* SiO2 (silica), Si PKA, α-quartz structure, bonded to 4 O, 180-atom cell at 0 K, kicked about 3° off [10-10], 50° from pointing at a bonded neighbour, on a line that passes 1.0 Å from the O atom 4.0 Å ahead, one trajectory after a recoil of 35.7 eV: r2SCAN (remark: not checked against measurements) max. PE over trajectory frames (perfect lattice taken as zero) 26.92 eV
* InGaZnO4 (IGZO), O PKA, layered, Ga/Zn-ordered structure, axes b < a < c, bonded to 2 Ga and 2 Zn, 182-atom cell at 0 K, kicked about 3° off [010], 33° from pointing at a bonded neighbour, on a line that passes 0.2 Å from the O atom 3.3 Å ahead, one trajectory after a recoil of 17.2 eV: r²SCAN molecular dynamics (remark: may be off, as a trajectory didn't conserve energy well; may depend on the k-points and the cell's size) ΔE_pot at 314.51 fs (relative to the pristine crystal) 9.57 eV, ΔE_pot at 468.26 fs (relative to the pristine crystal) 9.05 eV
* BN (boron nitride), N PKA, hexagonal BN structure, bonded to 3 B, 192-atom cell at 0 K, at r2SCAN+rVV10's lattice, kicked about 3° off [0001], 88° from pointing at a bonded neighbour, on a line that passes 0.2 Å from the B atom 3.2 Å ahead, one trajectory after a recoil of 32.6 eV: PBEsol on r²SCAN geometries (remark: not checked against measurements) max. PE over trajectory frames (perfect lattice taken as zero) 22.81 eV
* AlAs (aluminum arsenide) (F-43m, no. 216), As PKA, bonded to 4 Al, 144-atom cell at 0 K, kicked about 3° off [111], 68° from pointing at a bonded neighbour, on a line that passes 2.1 Å from the Al atom 4.2 Å ahead, one trajectory after a recoil of 14.3 eV: PBEsol on r²SCAN geometries (remark: not checked against measurements) max. PE over trajectory frames (perfect lattice taken as zero) 10.48 eV
* GaSb (gallium antimonide) (F-43m, no. 216), Sb PKA, bonded to 4 Ga, 144-atom cell at 0 K, kicked along [0.17 -1 0.01], 48° from pointing at a bonded neighbour, on a line that passes 1.8 Å from the Ga atom 4.8 Å ahead, one trajectory after a recoil of 15.7 eV: r2SCAN (remark: not checked against measurements) max. PE over trajectory frames (perfect lattice taken as zero) 13.07 eV
* MoS2 (molybdenum disulfide), Mo PKA, 2H polytype, bonded to 6 S, 150-atom cell at 0 K, at r2SCAN+rVV10's lattice, kicked along [0.69 0.31 -1 -0.51], 31° from pointing at a bonded neighbour, on a line that passes 1.2 Å from the S atom 2.1 Å ahead, one trajectory after a recoil of 22.6 eV: PBEsol on r²SCAN geometries (remark: not checked against measurements) max. PE over trajectory frames (perfect lattice taken as zero) 16.37 eV